SnGe (space group P3m1, trigonal), gallium at the tin position (site 3 of 4), site fraction 1/16 by DFT (LDA) (remark: doubtful) -> substitutional energy -0.13 eV
Pt3PdSi4 (space group Pm), Ni substituting for Pt (site 2 of 3), 1 in 12 by PET-OMat-S (machine-learned potential) -> substitutional energy 0.44 eV
IrRuO4 (space group Cmmm, orthorhombic), nitrogen at the oxygen position (next to 2 Ir and 1 Ru), biaxial ε_∥ = -1.5% on (100) ≡ {110}_tet, doping level 1/16 by DFT-PBEsol -> substitutional energy 1.92 eV
fluorite-type CoSi2, aluminum at the cobalt position, site fraction 1/8 by DFT-PBEsol -> substitutional energy 2.75 eV
ZrHf2C3 (space group Immm, orthorhombic), nitrogen at the carbon position (site 2 of 2), site fraction 1/15 by DFT-PBE -> substitutional energy -2.09 eV
CuPt-ordered InGaAs2 (space group R3m), Cd substituting for Ga, 1 in 7 by DFT-r2SCAN -> substitutional energy 0.89 eV
TiSi (space group Cmmm, orthorhombic), tungsten at the titanium position, site fraction 1/16 by DFT-r2SCAN -> substitutional energy 1.40 eV
K4Na4AsPCl2 (space group Pm), Te substituting for Cl (site 2 of 2), 1 in 4 by DFT-r2SCAN -> substitutional energy 0.88 eV
CaGeSi (space group Cm, monoclinic), gallium at the silicon position, site fraction 1/12 by DFT-PBE -> substitutional energy -0.10 eV
ZnCdO2 (space group P3m1, trigonal), nitrogen at the oxygen position (next to 4 Zn), site fraction 1/16 by DFT-PBEsol -> substitutional energy 4.39 eV
GeSb2Te4, gallium at the germanium position in a sheet, site fraction 1/4 by PET-OMat-S (machine-learned potential) -> substitutional energy -0.33 eV
TaNbW2S8, Cl substituting for S (next to 1 Nb, 1 Ta and 1 W) in a sheet, 1 in 24 by r2SCAN+SOC (remark: doubtful: it includes the strain energy of another functional's geometry) -> substitutional energy -0.52 eV
ScYSi2O7 (space group C2, monoclinic), aluminum at the silicon position, site fraction 1/6 by r2SCAN+D3(BJ)-ATM (remark: doubtful: it includes the strain energy of another functional's geometry) -> substitutional energy 2.75 eV
HfZr2CN2 (space group P-3m1), Si substituting for C, 1 in 4 by DFT-r2SCAN -> substitutional energy 3.94 eV
C16 CuAl2, palladium at the copper position, site fraction 1/8 by DFT-PBE (remark: doubtful: it includes the strain energy of another functional's geometry) -> substitutional energy -1.09 eV
CdSnP2 (space group R3m), Bi substituting for Sn, 1 in 7 by MACE-MPA-0 (machine-learned potential) -> substitutional energy 0.53 eV
Si3GeO8 (space group C2, monoclinic), boron at the silicon position (site 1 of 2), site fraction 1/12 by SevenNet-0 (machine-learned potential) -> substitutional energy 3.45 eV
WC-type NbN (space group P-6m2, hexagonal), bismuth at the niobium position, site fraction 1/18 by DFT-PBE -> substitutional energy 6.43 eV
AlZr2N MAX phase, boron at the nitrogen position, site fraction 1/8 by PET-OMAD-S (machine-learned potential) -> substitutional energy 2.88 eV
K4Cl3Br (space group R-3m, rhombohedral), strontium at the potassium position (next to 6 Cl), biaxial ε_∥ = +1% in (0001) ({111} in cubic indices), 1/16 substitution by PET-MAD-S 1.6 (machine-learned potential) -> substitutional energy -0.50 eV
thenardite (Na2SO4), nitrogen at the oxygen position, site fraction 1/16 by SevenNet-0 (machine-learned potential) -> substitutional energy 4.64 eV
fcc Cu, substitutional gold, site fraction 1/27 by DFT-r2SCAN (remark: doubtful: it includes the strain energy of another functional's geometry) -> substitutional energy 0.00 eV
Cd3S2Se (space group P3m1, trigonal), bromine at the selenium position (site 1 of 2), site fraction 1/6 by DFT-r2SCAN -> substitutional energy 0.77 eV
CsI (space group Fm-3m, cubic), bromine at the iodine position, site fraction 1/16 by DFT-PBEsol -> substitutional energy -0.34 eV